Compound	Symmetry	Case	Theory	Remark	Energy of formation [eV/atom]	observed
N₈Si₅Ti	R3̄m, rhombohedral	-	DFT (LDA)	doubtful: it includes the strain energy of another functional's geometry	-1.38	-
ReTe₄W	P6̄m2, hexagonal	-	DFT (PBE)	doubtful: it includes the strain energy of another functional's geometry	0.17	-
Ba2TiReO6	Fm-3m	-	DFT (r2SCAN)	doubtful: it includes the strain energy of another functional's geometry	-2.86	-
Hf₂OSi	R3̄m, rhombohedral	-	DFT (PBEsol)	-	-1.31	-
MoO₆W	Cmcm, orthorhombic	ordered Cmcm structure with 67% unlike-atom pairs	DFT (r2SCAN)	doubtful: it includes the strain energy of another functional's geometry	-2.16	-
Al₅Ga₃N₈	P3m1, trigonal	ordered P3m1 structure with 38% unlike-atom pairs	DFT (PBE)	doubtful: it includes the strain energy of another functional's geometry	-1.17	-
INSb₄	P3m1, trigonal	-	optB88-vdW	-	0.26	-
HgTe	P6₃/mmc, hexagonal	-	r2SCAN+rVV10	-	0.00	HgTe (F-43m): formation enthalpy = -7.6 kcal/mol, or -0.165 eV/atom (298 K)
Al₈Zr	I4/mmm, tetragonal	-	PET-OMat-S (machine-learned potential)	-	-0.12	-
AgO₃S	P2₁/m, monoclinic	-	PBE+D3(BJ)	-	-0.55	-
Pb₄S₃Se	C2/m, monoclinic	-	DFT (r2SCAN)	-	-0.67	-
HfN₃TaZr	P2₁/m, monoclinic	-	DFT (LDA)	doubtful: it includes the strain energy of another functional's geometry	-1.88	-
CN₂NbRu₂	Pm, monoclinic	-	rVV10	-	0.06	-
S₃SeSnTi	P3m1, trigonal	-	PBE+D3(BJ)	-	-0.87	-
MoRu	Pm3̄m, cubic	-	DFT (PBE)	-	0.34	-
AsCaISr	Pmm2, orthorhombic	-	PBEsol+D3(BJ)	-	-1.18	-
BiO₃Sc	R3m, rhombohedral	-	LAK	doubtful: it includes the strain energy of another functional's geometry	-2.59	-
GaAlN2	R3m	-	DFT (PBE)	-	-0.96	-
EuOs4Sb12	Im-3	-	DFT (r2SCAN)	-	-0.21	-
Hf2NbN3	P-3m1	-	PET-OMat-S (machine-learned potential)	-	-1.54	-
BaO₆Ti₃	P4/mmm, tetragonal	-	DFT (PBEsol)	-	-2.77	-
Ca₃Fe₂O₆	I4/mmm, tetragonal	-	DFT (LDA)	-	-2.55	-
CGe₃	P3m1, trigonal	-	DFT (PBE)	-	0.54	-
Al₂InN₅Sc₂	R3m, rhombohedral	ordered R3m structure with 12% unlike-atom pairs	DFT (PBEsol)	-	-1.25	-